| Crystal | Case | Theory | Remark | H binding energy, EF at the top of the Si valence band, reference interstitial H 7.6 Å into amorphous HfSiO4, positive when bound [eV] | Eb,H (positive if bound) w.r.t. interstitial H 7.6 Å into amorphous HfSiO4 at mid-gap EF of Si [eV] | Eb,H (positive if bound) w.r.t. interstitial H 7.6 Å into amorphous HfSiO4 at EF = EC(Si) [eV] |
|---|---|---|---|---|---|---|
| V_O + H near the HfSiO4/Si(001) interface | 0.4 Å into the amorphous HfSiO4 from interface 1, the upper (001) face of Si against HfSiO4 | DFT-r2SCAN | one site in one model; not checked against measurements | 1.08 | 0.91 | 0.15 |